Simulation summary

Li4NiZn3 in P4/mmm, tetragonal
functional: DFT-PBEsol
compression modulus: 43 GPa

Nb4RuAlC2 in P-6m2, hexagonal
functional: PET-OMat-S (machine-learned potential)
compression modulus: 195 GPa

Hf3TiBi2P2 in P3m1, trigonal
functional: SevenNet-l3i5 (machine-learned potential)
compression modulus: 102 GPa

NiCu2Pt in P4/mmm, tetragonal
functional: EAM (force field)
compression modulus: 180 GPa

In3GaAsSb3 in R3m, rhombohedral
functional: PET-OMat-S (machine-learned potential)
compression modulus: 39 GPa

B4PBiSb2 in R3m, rhombohedral
functional: N12
compression modulus: 107 GPa

Hg3ZnSeTe3 in Pmm2, orthorhombic
functional: GAM
compression modulus: 30 GPa

Ta4Cr3RuN4 in I4mm, tetragonal
functional: DFT-PBEsol
compression modulus: 326 GPa

Zr3Ti6C2N in C2/m, monoclinic
functional: DFT-PBEsol
compression modulus: 137 GPa

La2AgCu in Fm-3m, cubic
functional: DFT-PBEsol
compression modulus: 59 GPa

Ba4SeS3I4 in C2
functional: PET-OMat-S (machine-learned potential)
compression modulus: 20 GPa

Ba2CaSnTe4 in P2/m, monoclinic
functional: PET-OMat-S (machine-learned potential)
compression modulus: 32 GPa

CrWCu8 in P2/m, monoclinic
functional: DFT-PBEsol
compression modulus: 188 GPa

InGa2PBi2 in P3m1
functional: DFT-PBEsol
compression modulus: 45 GPa

Mg3Cd3S4Te2 in P3m1, trigonal
functional: MACE-MPA-0 (machine-learned potential)
compression modulus: 44 GPa

AlRhF6 in R-3, rhombohedral
functional: DFT-r2SCAN
compression modulus: 57 GPa

AuAgS4 in P2/c, monoclinic
functional: DFT-PBEsol
compression modulus: 46 GPa

Ti3Ta2NbMn3Ru3 in Cmm2, orthorhombic
functional: PET-OMat-S (machine-learned potential)
compression modulus: 209 GPa

NaAgSe in Cmme
functional: MACE-MPA-0 (machine-learned potential)
remark: doubtful: it relaxed to a cell whose proportions differ from the given one's by over 8%
compression modulus: 24 GPa

Y3Si2 in P4/mbm
functional: PET-OMat-S (machine-learned potential)
compression modulus: 73 GPa

Ag2AsS3 in Imm2, orthorhombic
functional: DFT-HSE06
remark: doubtful: it relaxed to a cell whose proportions differ from the given one's by over 8%
compression modulus: 49 GPa

BaAlCuAs2 in I-4m2, tetragonal
functional: PET-OMAD-S (machine-learned potential)
compression modulus: 58 GPa

CaYAu2Ga4 in Amm2
functional: DFT-PBEsol
compression modulus: 90 GPa

LiAg2SbS4 in I-4
functional: DFT-PBEsol
compression modulus: 46 GPa